DFT results

Crystal; Symmetry; Theory; Result
tetragonal Y₂AgZn₄Ga₃; P4̄m2; r²SCAN; "occupation n_4d per Y atom 2.3; centre of gravity of the occupied Y 4d states with respect to the Fermi energy -2.14 eV; occupation n_4d per Ag atom 9.8; centre of gravity of the occupied Ag 4d states with respect to the Fermi energy -5.20 eV; occupation n_3d per Zn atom 9.9; centre of gravity of the occupied Zn 3d states with respect to the Fermi energy -7.60 eV"
La2RhIrGe2; Pmc21; r²SCAN; "occupation n_5d per La atom 2.2; centre of gravity of the occupied La 5d states with respect to the Fermi energy -2.66 eV; occupation n_4f per La atom 0.2; centre of gravity of the occupied La 4f states with respect to the Fermi energy -1.92 eV; occupation n_4d per Rh atom 8.3; centre of gravity of the occupied Rh 4d states with respect to the Fermi energy -2.43 eV"
tetragonal La₂Zn₄GeSi₃; P4̄m2; r²SCAN; "occupation n_5d per La atom 2.3; centre of gravity of the occupied La 5d states with respect to the Fermi energy -3.53 eV; occupation n_4f per La atom 0.2; centre of gravity of the occupied La 4f states with respect to the Fermi energy -1.84 eV; occupation n_3d per Zn atom 9.9; centre of gravity of the occupied Zn 3d states with respect to the Fermi energy -8.27 eV"
monoclinic Rh₂SnTe; P2₁/c; r²SCAN; "occupation n_4d per Rh atom 8.4; centre of gravity of the occupied Rh 4d states with respect to the Fermi energy -2.81 eV; occupation n_5s per Sn atom 1.4; centre of gravity of the occupied Sn 5s states with respect to the Fermi energy -8.10 eV; occupation n_5p per Sn atom 2.5; centre of gravity of the occupied Sn 5p states with respect to the Fermi energy -3.76 eV"
La2Co4Ge3Sb; P4mm; r²SCAN; "occupation n_5p per Sb atom 3.5; centre of gravity of the occupied Sb 5p states with respect to the Fermi energy -3.75 eV"
orthorhombic Sc₃Mg₂Ni₂; Cmmm; r²SCAN; "occupation n_3d per Sc atom 2.0; centre of gravity of the occupied Sc 3d states with respect to the Fermi energy -1.52 eV; occupation n_3d per Ni atom 8.9; centre of gravity of the occupied Ni 3d states with respect to the Fermi energy -2.10 eV"
monoclinic Ag₂Au₃Ga₂; C2/m; r²SCAN; "occupation n_4p per Ga atom 2.4; centre of gravity of the occupied Ga 4p states with respect to the Fermi energy -4.18 eV"
hexagonal LaAuBi; P6₃/mmc; r²SCAN+rVV10; "occupation n_6s per Bi atom 1.7; centre of gravity of the occupied Bi 6s states with respect to the Fermi energy -11.37 eV; occupation n_6p per Bi atom 3.7; centre of gravity of the occupied Bi 6p states with respect to the Fermi energy -2.76 eV"
tetragonal ZrNiPd₂; P4/mmm; r²SCAN; "occupation n_4d per Zr atom 2.9; centre of gravity of the occupied Zr 4d states with respect to the Fermi energy -4.05 eV; occupation n_3d per Ni atom 8.9; centre of gravity of the occupied Ni 3d states with respect to the Fermi energy -2.45 eV; occupation n_4d per Pd atom 9.2; centre of gravity of the occupied Pd 4d states with respect to the Fermi energy -4.55 eV"
cubic Rh₂FeGa; Fm3̄m; r²SCAN; "occupation n_4p per Ga atom 2.4; centre of gravity of the occupied Ga 4p states with respect to the Fermi energy -4.55 eV"
Mg(HSO4)2; P21/c; r²SCAN; "occupation n_1s per H atom 0.4; occupied H 1s band centre relative to the VBM -8.17 eV; occupation n_3p per S atom 1.3; occupied S 3p band centre relative to the VBM -6.32 eV; occupation n_2p per O atom 4.9; occupied O 2p band centre relative to the VBM -3.04 eV"
Tl9YSe6; I4/m; r²SCAN+rVV10; "occupation n_6s per Tl atom 1.7; occupied Tl 6s band centre relative to the VBM -5.12 eV; occupation n_6p per Tl atom 1.1; occupation n_4d per Y atom 1.8; occupation n_4p per Se atom 4.5; occupied Se 4p band centre relative to the VBM -2.20 eV"
orthorhombic Mg₄GaGe₃; Pmm2; r²SCAN; "occupation n_4p per Ge atom 3.6; centre of gravity of the occupied Ge 4p states with respect to the Fermi energy -3.49 eV"
orthorhombic C₂H₆Se₂; Fdd2; r²SCAN+rVV10; "occupation n_2p per C atom 3.4; occupied C 2p band centre relative to the VBM -5.21 eV; occupation n_1s per H atom 0.6; occupied H 1s band centre relative to the VBM -5.76 eV; occupation n_4p per Se atom 4.1; occupied Se 4p band centre relative to the VBM -2.39 eV"
hexagonal FeIr₃; P6₃/mmc; r²SCAN; "occupation n_3d per Fe atom 6.5; centre of gravity of the occupied Fe 3d states with respect to the Fermi energy -3.51 eV; occupation n_5d per Ir atom 7.9; centre of gravity of the occupied Ir 5d states with respect to the Fermi energy -3.67 eV"
tetragonal Sc₂NiAl; P4/mmm; r²SCAN; "occupation n_3d per Sc atom 1.9; centre of gravity of the occupied Sc 3d states with respect to the Fermi energy -2.02 eV; occupation n_3d per Ni atom 8.9; centre of gravity of the occupied Ni 3d states with respect to the Fermi energy -2.13 eV; occupation n_3p per Al atom 2.5; centre of gravity of the occupied Al 3p states with respect to the Fermi energy -2.50 eV"
monoclinic Zr₃FeGe₃; C2/m; r²SCAN; "occupation n_4p per Ge atom 3.0; centre of gravity of the occupied Ge 4p states with respect to the Fermi energy -3.52 eV"
Y6NbO12; R-3; r²SCAN; "occupation n_4d per Y atom 1.2; occupied Y 4d band centre relative to the VBM -2.23 eV; occupation n_4d per Nb atom 2.5; occupied Nb 4d band centre relative to the VBM -3.48 eV; occupation n_2p per O atom 4.9; occupied O 2p band centre relative to the VBM -1.69 eV"
tetragonal Al₂IrO₆; P4₂/mnm; r²SCAN; "occupation n_3p per Al atom 0.6; centre of gravity of the occupied Al 3p states with respect to the Fermi energy -4.98 eV; occupation n_5d per Ir atom 6.2; centre of gravity of the occupied Ir 5d states with respect to the Fermi energy -4.56 eV; occupation n_2p per O atom 5.0; centre of gravity of the occupied O 2p states with respect to the Fermi energy -3.76 eV"
orthorhombic Sr₃AgSi₂; Pnma; r²SCAN; "occupation n_4d per Ag atom 9.8; centre of gravity of the occupied Ag 4d states with respect to the Fermi energy -4.94 eV; occupation n_3p per Si atom 4.0; centre of gravity of the occupied Si 3p states with respect to the Fermi energy -1.05 eV"
monoclinic Sr₃Au₂Al₄; C2/m; r²SCAN; "occupation n_5d per Au atom 9.7; centre of gravity of the occupied Au 5d states with respect to the Fermi energy -4.90 eV; occupation n_3p per Al atom 2.7; centre of gravity of the occupied Al 3p states with respect to the Fermi energy -1.98 eV"
tetragonal Sr₂Pt₄InAs₃; P4̄m2; r²SCAN; "occupation n_5d per Pt atom 9.0; centre of gravity of the occupied Pt 5d states with respect to the Fermi energy -3.49 eV; occupation n_5s per In atom 1.3; centre of gravity of the occupied In 5s states with respect to the Fermi energy -6.04 eV; occupation n_5p per In atom 2.1; centre of gravity of the occupied In 5p states with respect to the Fermi energy -3.52 eV"
cubic MnPuF₆; Fm3̄m; r²SCAN+U; "occupation n_2p per F atom 5.5; occupied F 2p band centre relative to the VBM -4.33 eV"
AmOCl; P4/nmm; r²SCAN; "occupation n_6d per Am atom 1.2; centre of gravity of the occupied Am 6d states with respect to the Fermi energy -4.37 eV; occupation n_5f per Am atom 6.2; centre of gravity of the occupied Am 5f states with respect to the Fermi energy -0.85 eV; occupation n_2p per O atom 4.7; centre of gravity of the occupied O 2p states with respect to the Fermi energy -3.71 eV"